- AgNi2RuO6 [R3]: r2SCAN+U average QTAIM charge of Ag 1.15 e, average QTAIM charge of Ni 1.36 e, average QTAIM charge of Ru 2.12 e, average QTAIM charge of O -1.00 e
- Sr4CaY3Te8 [R-3m]: r2SCAN+rVV10 average QTAIM charge of Sr 1.41 e, average QTAIM charge of Ca 1.43 e, average QTAIM charge of Y 1.73 e, average QTAIM charge of Te -1.53 e
- Mg6PtCu2 [Immm]: r²SCAN average QTAIM charge of Mg 1.44 e, average QTAIM charge of Pt -3.85 e, average QTAIM charge of Cu -2.40 e
- TiRhZn2 [Pmmn]: r²SCAN average QTAIM charge of Ti 1.42 e, average QTAIM charge of Rh -1.17 e, average QTAIM charge of Zn -0.12 e
- K2SrCu3F12 [R-3m]: r²SCAN average QTAIM charge of K 0.92 e, average QTAIM charge of Sr 1.74 e, average QTAIM charge of Cu 1.66 e, average QTAIM charge of F -0.71 e
- Ti3Pt4Sb4 [I-42m]: r²SCAN average QTAIM charge of Ti 1.55 e, average QTAIM charge of Pt -1.43 e, average QTAIM charge of Sb 0.27 e
- CaLa2Sn9 [P4/mmm]: r²SCAN average QTAIM charge of Ca 1.33 e, average QTAIM charge of La 1.34 e, average QTAIM charge of Sn -0.45 e
- Tl6BrCl5 [C2/m]: r2SCAN+rVV10 average QTAIM charge of Tl 0.72 e, average QTAIM charge of Br -0.66 e, average QTAIM charge of Cl -0.73 e
- CsCo2S2 [I4/mmm]: r²SCAN average QTAIM charge of Cs 0.78 e, average QTAIM charge of Co 0.69 e, average QTAIM charge of S -1.08 e
- Na2BaV2O7 [R32]: r²SCAN average QTAIM charge of Na 0.90 e, average QTAIM charge of Ba 1.69 e, average QTAIM charge of V 2.25 e, average QTAIM charge of O -1.14 e
- CaAgIn3 [P21/m]: r²SCAN average QTAIM charge of Ca 1.38 e, average QTAIM charge of Ag -0.68 e, average QTAIM charge of In -0.23 e
- Ra2Cu2ThSe5 [C2/m]: r2SCAN+rVV10 average QTAIM charge of Ra 1.48 e, average QTAIM charge of Cu 0.33 e, average QTAIM charge of Th 2.18 e, average QTAIM charge of Se -1.16 e
- Sc2MgIn9 [P4/mmm]: r²SCAN average QTAIM charge of Sc 1.38 e, average QTAIM charge of Mg 1.51 e, average QTAIM charge of In -0.47 e
- Co(AsF6)2 [P-1]: r2SCAN+U+rVV10 average QTAIM charge of Co 1.62 e, average QTAIM charge of As 3.26 e, average QTAIM charge of F -0.68 e
- La2Pt6SnSi [Pmmn]: r²SCAN average QTAIM charge of La 1.76 e, average QTAIM charge of Pt -0.90 e, average QTAIM charge of Sn 0.56 e, average QTAIM charge of Si 1.34 e
- Ti6Zn5In [Immm]: r²SCAN average QTAIM charge of Ti 0.98 e, average QTAIM charge of Zn -0.98 e, average QTAIM charge of In -0.96 e